First-principles data

formula  case  method  remark  result
MgZnO2(Pmc21):In_Zn 12.5%, 2.6×10²¹ cm⁻³  ordered alloy, periodic array of neutral dopants, at the undoped r2SCAN lattice, no spin-orbit coupling  LAK on r²SCAN geometries  not checked against measurements  E_F − E_C (rigid-band approximation, undoped host at the same electron concentration) 1.553 eV; DOS(E_F) of the pristine host under equivalent rigid-band electron doping 3.4e+21 per eV per cm³
MgZnO2(Pmc21):In_Mg 6.25%, 1.3×10²¹ cm⁻³  ordered alloy, periodic array of neutral dopants, at the undoped r2SCAN lattice, no spin-orbit coupling  LAK on r²SCAN geometries  not checked against measurements; the Fermi level is uncertain  E_F − E_CBM 0.964 eV
cubic ZnS (F-43m) with Al on 1.56% of the Zn sites (4.0×10²⁰ cm⁻³)  periodic array of neutral dopants, at the undoped r2SCAN lattice, no spin-orbit coupling  TASK on r²SCAN geometries  not checked against measurements  electron Fermi energy (E_F − E_c) with the donors replaced by host atoms and their electrons compensated by jellium 0.641 eV
heavily hafnium-doped ZnO (P63mc, 6.25% of the zinc replaced, 2.6×10²¹ dopant atoms/cm³)  periodic array of neutral dopants, at the undoped r2SCAN lattice, site symmetry 3m, no spin-orbit coupling  LAK on r²SCAN geometries  not checked against measurements; another form is close in energy, and other methods may prefer it; the Fermi level is uncertain  E_F − E_CBM 2.192 eV
2H-MoSe2 (P63/mmc) with I on 2.08% of the Se sites (6.7×10²⁰ cm⁻³)  bulk layered crystal, periodic array of neutral dopants, at the undoped r2SCAN+rVV10 lattice, no spin-orbit coupling  r²SCAN on r²SCAN+rVV10 geometries  not checked against measurements  E_F − E_C (rigid-band approximation, undoped host at the same electron concentration) 0.132 eV; DOS(E_F) of the pristine host under equivalent rigid-band electron doping 8.1e+21 per eV per cm³
γ-InSe:Cl (R3m) with 6.25% of Se replaced by Cl (1.1 × 10^21 cm^-3)  bulk layered crystal, periodic array of neutral dopants, site beside 3 In (in its layer's upper half, along z), at the undoped r2SCAN+rVV10 lattice, no spin-orbit coupling  HSE06 on r²SCAN+rVV10 geometries  not checked against measurements; the sampled k-points may miss some valleys  electron Fermi energy (E_F − E_c) with the donors replaced by host atoms and their electrons compensated by jellium 0.896 eV
cubic SrTiO3 (Pm-3m) with a 12.5% Y fraction on the Sr sublattice (2.1×10²¹ cm⁻³)  periodic array of neutral dopants, at the undoped r2SCAN lattice, no spin-orbit coupling  r²SCAN  not checked against measurements; forms that distort the whole host were lower  E_F − E_CBM 0.230 eV
Al-doped wurtzite CdSe (P6₃mc) with Al on 2.78% of the Cd sites (4.9×10²⁰ cm⁻³)  periodic array of neutral dopants, at the undoped r2SCAN+rVV10 lattice, no spin-orbit coupling  HSE06 on r²SCAN geometries  not checked against measurements  E_F − E_C (rigid-band approximation, undoped host at the same electron concentration) 1.107 eV; DOS(E_F) of the pristine host under equivalent rigid-band electron doping 1e+21 per eV per cm³
MgZnO2 (Pmc21) with Al on 6.25% of the Zn sites (1.3×10²¹ cm⁻³)  ordered alloy, periodic array of neutral dopants, at the undoped r2SCAN lattice, no spin-orbit coupling  HSE06 on r²SCAN geometries  not checked against measurements  E_F − E_CBM 1.135 eV
Ia-3 In2O3 with 4.8×10²⁰ Zr atoms/cm³ occupying 1.56% of the In positions  periodic array of neutral dopants, site beside 6 O, at the undoped r2SCAN lattice, site symmetry 2, no spin-orbit coupling  r²SCAN  not checked against measurements; another form is close in energy, and other methods may prefer it  E_F − E_C (rigid-band approximation, undoped host at the same electron concentration) 0.845 eV; DOS(E_F) of the pristine host under equivalent rigid-band electron doping 1.1e+21 per eV per cm³
BP (F-43m) with 6.25% of the P atoms replaced by S (2.7×10²¹ cm⁻³)  periodic array of neutral dopants, at the undoped r2SCAN lattice, no spin-orbit coupling  TASK on r²SCAN geometries  not checked against measurements  E_F − E_CBM 0.475 eV
MgZnO2 (Pmc2₁) with 3.12% Ce on the Mg site, 6.6×10²⁰ Ce atoms/cm³  ordered alloy, periodic array of neutral dopants, at the undoped r2SCAN lattice, no spin-orbit coupling  LAK on r²SCAN geometries  not checked against measurements  E_F − E_C (rigid-band approximation, undoped host at the same electron concentration) 0.740 eV; DOS(E_F) of the pristine host under equivalent rigid-band electron doping 1.6e+21 per eV per cm³
AlAs (F-43m) with 6.25% of the As atoms replaced by Se (1.4×10²¹ cm⁻³)  periodic array of neutral dopants, at the undoped r2SCAN lattice, no spin-orbit coupling  r²SCAN  not checked against measurements  electron Fermi energy (E_F − E_c) with the donors replaced by host atoms and their electrons compensated by jellium 0.490 eV
Ia-3 In2O3 with 9.5×10²⁰ Se atoms/cm³ occupying 3.12% of the In positions  periodic array of neutral dopants, site beside 6 O, at the undoped r2SCAN lattice, site symmetry 1, no spin-orbit coupling  HSE06 on r²SCAN geometries  not checked against measurements; another form is close in energy, and other methods may prefer it  electron Fermi energy (E_F − E_c) with the donors replaced by host atoms and their electrons compensated by jellium 1.230 eV
β-Ga2O3 (C2/m) with Re on 4.17% of the Ga sites (1.6×10²¹ cm⁻³)  periodic array of neutral dopants, site beside 6 O, at the undoped r2SCAN lattice, site symmetry m, no spin-orbit coupling  TASK on r²SCAN geometries  not checked against measurements; dopant states pin the Fermi level, so the carrier count is an estimate  E_F − E_CBM 0.159 eV
cubic BN (F-43m) with a 1.56% Se fraction on the N sublattice (1.3×10²¹ cm⁻³)  periodic array of neutral dopants, at the undoped r2SCAN lattice, no spin-orbit coupling  HSE06 on r²SCAN geometries  not checked against measurements  E_F − E_C (rigid-band approximation, undoped host at the same electron concentration) 0.494 eV; DOS(E_F) of the pristine host under equivalent rigid-band electron doping 4.2e+21 per eV per cm³
BP (F-43m) with 6.25% of the B atoms replaced by Si (2.7×10²¹ cm⁻³)  periodic array of neutral dopants, at the undoped r2SCAN lattice, no spin-orbit coupling  r²SCAN  not checked against measurements  electron Fermi energy (E_F − E_c) with the donors replaced by host atoms and their electrons compensated by jellium 0.469 eV
CdTe (F-43m) at a substitutional Al doping level of 2.3×10²⁰ cm⁻³ (Cd-site dopant fraction x = 1.56%)  periodic array of neutral dopants, at the undoped r2SCAN+rVV10 lattice, no spin-orbit coupling  LAK on r²SCAN geometries  not checked against measurements  E_F − E_CBM 0.733 eV
BP (F-43m) with 6.25% of the B atoms replaced by Ge (2.7×10²¹ cm⁻³)  periodic array of neutral dopants, at the undoped r2SCAN lattice, no spin-orbit coupling  TASK on r²SCAN geometries  not checked against measurements  E_F − E_C (rigid-band approximation, undoped host at the same electron concentration) 0.496 eV; DOS(E_F) of the pristine host under equivalent rigid-band electron doping 8.7e+21 per eV per cm³
W_Ti-doped TiO2 anatase (I41/amd) at 6.25% Ti-site occupancy (1.8×10^21 cm^-3)  periodic array of neutral dopants, at the undoped r2SCAN lattice, no spin-orbit coupling  TASK on r²SCAN geometries  not checked against measurements  electron Fermi energy (E_F − E_c) with the donors replaced by host atoms and their electrons compensated by jellium 0.607 eV